- clean Cu(111) compared with amorphous Al2O3 with an OH density of 7.2 nm⁻², initial uptake of HfCl4 after the inhibitor acetic acid (100 Pa; a full layer wherever it stays), p_precursor = 10 Pa: transition-state theory on optB88-vdW//r2SCAN+rVV10 (no better than guessing on published processes) (remark: r2SCAN+rVV10 missed its lab check on sticking probabilities; first steps on ideal surfaces, not a film's selectivity; one patch of a glass that a learned potential made; the slab has a lower form; this approach missed its lab check on selectivity; uptake on Al2O3 is rough; uptake on Cu(111) is rough) log10 uptake rate on Cu(111) minus log10 uptake rate on Al2O3 at 150 °C 0.0